DFT results

Task: estimate the r2SCAN ΔSCF result for Be on C's site next to interstitial H in C (Fd-3m) (charge -1, atom: Be with 1 H at 1.22 Å and 4 C at 1.59 to 1.87 Å, part of the defect) (remark: such values missed their lab check, which had only other elements; one k-point can split like atoms by about 0.3 eV; functionals differ on Be's initial-state shifts).
Answer: initial-state term of ΔEB(Be 1s) (reference: Be on the C site, defect charge -2) 2.60 eV and final-state component of the Be 1s CLS (vs. Be_C with q = -2) 0.05 eV

Q: What does r2SCAN ΔSCF give for the beryllium–tellurium complex (Be_Ga–Te_As) in CuAu-type InGaAs2 (In and Ga in alternate (001) planes (the real alloy is mostly random), charge 0, atom: Be with 3 As at 2.27 to 2.29 Å and 1 Te at 2.56 Å, part of the defect) (remark: such values missed their lab check, which had only other elements; one k-point can split like atoms by about 0.3 eV; functionals differ on Be's initial-state shifts)?
A: The initial-state term of ΔEB(Be 1s) (reference: Be on the Ga site, defect charge -1) is 0.36 eV and the final-state component of the Be 1s CLS (vs. Be_Ga with q = -1) is 0.07 eV.